Compound  Symmetry  Functional  net magnetization [μB/atom]
IrSiO₄  Cmcm  r2SCAN  0.0